Computed values

[LAK on r2SCAN geometries] amorphous 1:4:1 indium-gallium-zinc oxide, O atom (bonded to 2 Ga and 1 Zn; 3.99 Å from the defect) at an O vacancy with one H 2.6 Å away (charge -1; as H on metal; the missing O was bonded to 1 In and 2 Ga; the metals nearest to the vacant site are Ga at 1.4 Å, In at 1.9 Å, Ga at 2.1 Å, Zn at 3.1 Å and Ga at 3.4 Å) (remark: such values missed their lab check; a learned potential made the glass; metals trap two of the electrons, and in HSE06 such forms are almost never as stable as charge +1): ¹⁷O NMR quadrupolar coupling parameter C_Q = 5.26 MHz
[r²SCAN] Ga2O3 (amorphous), O atom (bonded to 3 Ga; 3.19 Å from the defect) at interstitial H (charge -1; as a hydroxyl; nearest metals Ga at 2.4 Å, Ga at 2.4 Å, Ga at 2.9 Å, Ga at 3.3 Å and Ga at 3.4 Å) (remark: such values missed their lab check; a learned potential made the glass; metals trap two of the electrons; includes a lasting rearrangement of the glass): ¹⁷O NMR quadrupolar coupling parameter C_Q = 4.30 MHz, EFG tensor asymmetry = 0.09
[HSE06 on r2SCAN geometries] amorphous indium-zinc oxide (1:2 In:Zn), O atom (bonded to 1 In and 3 Zn; 3.88 Å from the defect) at two interstitial H from a split H2 (charge 0; as one H on metal and a hydroxyl; the metals nearest to either H are Zn at 1.6 Å, Zn at 2.4 Å, Zn at 2.4 Å, Zn at 2.5 Å and In at 2.6 Å) (remark: such values missed their lab check; a learned potential made the glass): ¹⁷O NMR quadrupolar coupling parameter C_Q = -3.10 MHz
[r²SCAN] amorphous indium-zinc oxide (2:1 In:Zn), O atom (bonded to 2 In and 2 Zn; 2.50 Å from the defect) at an O vacancy with one H 4.4 Å away (charge -1; as H on metal; the missing O was bonded to 2 In and 2 Zn; the metals nearest to the vacant site are In at 1.8 Å, In at 2.0 Å, Zn at 2.2 Å, Zn at 3.2 Å and In at 3.5 Å) (remark: such values missed their lab check; a learned potential made the glass; the structure isn't a minimum in HSE06; it may ionize in a larger cell; metals trap two of the electrons, and in HSE06 such forms are almost never as stable as charge +1): ¹⁷O NMR quadrupolar coupling parameter C_Q = 1.95 MHz, EFG tensor asymmetry = 0.47
[LAK on r2SCAN geometries] amorphous Ga-Zn oxide (Ga:Zn = 5:1), O atom (bonded to 3 Ga; 3.11 Å from the defect) at an O vacancy holding two H (charge +2; as one H on metal and a hydroxyl; the missing O was bonded to 3 Ga; nearest metals Ga at 1.8 Å, Ga at 2.0 Å, Ga at 2.2 Å, Ga at 3.1 Å and Zn at 3.6 Å) (remark: such values missed their lab check; a learned potential made the glass): ¹⁷O NMR quadrupolar coupling parameter C_Q = 3.77 MHz
[HSE06 on r2SCAN geometries] amorphous 1:3:6 indium-gallium-zinc oxide, O atom (bonded to 2 Ga and 1 Zn; to 2 Ga and 2 Zn without the defect; 2.70 Å from the defect) at interstitial H (charge -1; as a hydroxyl; nearest metals Zn at 2.4 Å, Ga at 2.4 Å, Ga at 2.6 Å, Ga at 2.8 Å and Zn at 3.1 Å) (remark: such values missed their lab check; a learned potential made the glass; metals trap two of the electrons, and in HSE06 such forms are almost never as stable as charge +1): ¹⁷O NMR quadrupolar coupling parameter C_Q = 4.31 MHz
[r²SCAN] amorphous In-Ga oxide (In:Ga = 1:2), O atom (bonded to 2 In and 1 Ga; 3.89 Å from the defect) at an O vacancy (charge 0; the missing O was bonded to 3 Ga; nearest metals Ga at 1.5 Å, In at 2.2 Å, Ga at 2.8 Å, Ga at 2.9 Å and Ga at 3.4 Å) (remark: such values missed their lab check; a learned potential made the glass): ¹⁷O NMR quadrupolar coupling parameter C_Q = 5.93 MHz, EFG tensor asymmetry = 0.20
[LAK on r2SCAN geometries] reduced-density amorphous InGaZnO4 (ρ = 4.75 g cm⁻³), O atom (bonded to 1 In and 3 Zn; 2.73 Å from the defect) at two interstitial H from a split H2 (charge 0; as one H on metal and a hydroxyl; the metals nearest to either H are Zn at 1.9 Å, In at 1.9 Å, Ga at 2.4 Å, In at 2.5 Å and Zn at 3.2 Å) (remark: such values missed their lab check; a learned potential made the glass; the sign means little, as η is near 1): ¹⁷O NMR quadrupolar coupling parameter C_Q = 1.49 MHz
[HSE06 on r2SCAN geometries] amorphous 2:3:1 indium-gallium-zinc oxide, O atom (bonded to 3 In and 1 Zn; to 4 In without the defect; 3.77 Å from the defect) at an O vacancy (charge +2; the missing O was bonded to 3 In and 1 Ga; nearest metals In at 2.4 Å, In at 2.4 Å, In at 2.5 Å, Ga at 2.6 Å and Ga at 2.6 Å) (remark: such values missed their lab check; a learned potential made the glass; includes a lasting rearrangement of the glass): ¹⁷O NMR quadrupolar coupling parameter C_Q = 3.53 MHz
[r2SCAN with semicore states] amorphous Ga-Zn oxide (Ga:Zn = 1:1), O atom (bonded to 1 Ga and 2 Zn at 1.80 to 1.93 Å), defect-free, quenched sample 5 (remark: such values missed their lab check; a learned potential made the glass): ¹⁷O NMR quadrupolar coupling parameter C_Q = 5.47 MHz
[LAK on r2SCAN geometries] amorphous indium-gallium oxide (1:5 In:Ga), O atom (bonded to 3 Ga at 1.83 to 1.89 Å), undefected host, quenched structure no. 4 (remark: such values missed their lab check; a learned potential made the glass): ¹⁷O NMR quadrupolar coupling parameter C_Q = 6.08 MHz
[r2SCAN with semicore states] amorphous In-Ga-Zn oxide (In:Ga:Zn = 1:1:2), O atom (bonded to 3 In at 2.05 to 2.07 Å), defect-free, quenched sample 7 (remark: such values missed their lab check; a learned potential made the glass): ¹⁷O NMR quadrupolar coupling parameter C_Q = 4.91 MHz
[LAK on r2SCAN geometries] amorphous 3:1:1 indium-gallium-zinc oxide, O atom (bonded to 2 In and 1 Ga; 3.92 Å from the defect) at interstitial H (charge -1; as a hydroxyl; nearest metals Zn at 2.3 Å, In at 2.4 Å, In at 2.5 Å, In at 3.0 Å and In at 3.2 Å) (remark: such values missed their lab check; a learned potential made the glass; it may ionize in a larger cell; metals trap two of the electrons, and in HSE06 such forms are almost never as stable as charge +1): ¹⁷O NMR quadrupolar coupling parameter C_Q = 4.56 MHz
[LAK on r2SCAN geometries] amorphous In-Ga-Zn oxide (In:Ga:Zn = 2:1:3), O atom (bonded to 2 In, 1 Ga and 1 Zn at 1.88 to 2.37 Å), defect-free, quenched sample 3 (remark: such values missed their lab check; a learned potential made the glass): ¹⁷O NMR quadrupolar coupling parameter C_Q = 1.31 MHz
[HSE06 on r2SCAN geometries] amorphous gallium-zinc oxide (1:2 Ga:Zn), O atom (bonded to 2 Ga and 1 Zn; 3.33 Å from the defect) at an O vacancy holding one H (charge -1; as H on metal; the missing O was bonded to 4 Zn; nearest metals Zn at 1.8 Å, Zn at 1.8 Å, Zn at 2.0 Å, Zn at 2.2 Å and Ga at 3.1 Å) (remark: such values missed their lab check; a learned potential made the glass; it may ionize in a larger cell; metals trap two of the electrons, and in HSE06 such forms are almost never as stable as charge +1): ¹⁷O NMR quadrupolar coupling parameter C_Q = 5.33 MHz
[HSE06 on r2SCAN geometries] amorphous 2:1:1 indium-gallium-zinc oxide, O atom (neighbours Ga at 1.85 Å (which has 3 O), Zn at 1.93 Å (5 O), In at 2.07 Å (5 O); 2.33 Å from the defect) at an O vacancy (charge 0; the missing O was bonded to 1 In and 2 Ga; nearest metals Ga at 1.1 Å, Ga at 1.7 Å, In at 2.6 Å, In at 3.0 Å and Zn at 3.3 Å) (remark: such values missed their lab check; a learned potential made the glass; the sign means little, as η is near 1): ¹⁷O NMR quadrupolar coupling parameter C_Q = -2.33 MHz, EFG tensor asymmetry = 0.95